| Compound | Case | Theory | Remark | Result |
|---|---|---|---|---|
| amorphous SiO2 with 4.1 OH per nm² | band of the O-H stretch of hydrogen-bonded OH bonded to Si (one mode per cell) at the reacting site before the step O-H* + O-Ru(C5H5)* → (O)2Ru* + CpH (earlier: RuCp2 binds at O-H and loses Cp as CpH), 1.5 nm² cell | DFT-PBEsol | not checked against measurements; one small patch, and a learned potential made the glass; rough, from few k-points | infrared intensity per cell, sum of the two in-plane polarizations 2200 km/mol |
| otherwise H-covered Si(110) | band of the rock of GeH3 bonded to Si (mixed with the motion of the slab's own bonds; 2 modes per cell) at the reacting site after the step GeH4(g) → GeH3* + H* (at two bonded surface atoms (bare Si and bare Si)), 1.3 nm² cell | DFT-PBEsol | not checked against measurements; the product may have lower forms | out-of-plane IR intensity per cell 1.0 km/mol |
| a-Si3N4 with NH2 and NH surface densities of 4.3 and 4.3 nm⁻² | band of the antisymmetric N-H stretch of NH2 bonded to Si (the lower in wavenumber of 2 such; one mode per cell) at the reacting site before the step N-H* + HfCl4 → N-HfCl3* + HCl, slab model with a cell area of 1.2 nm² | rev-vdW-DF2 | not checked against measurements; one small patch, and a learned potential made the glass | out-of-plane IR intensity per cell 0.6 km/mol |
| InGaZnO4 (amorphous, surface OH: 6.9 nm⁻²) | band of the Ga-O stretch of OH bonded to Ga (the higher in wavenumber of 2 such; one mode per cell) at the reacting site before the step O-H* + HfCl4 → O-HfCl3* + HCl, slab model with a cell area of 1.2 nm² | r²SCAN+rVV10 | not checked against measurements; one small patch, and a learned potential made the glass | out-of-plane IR intensity per cell 22 km/mol |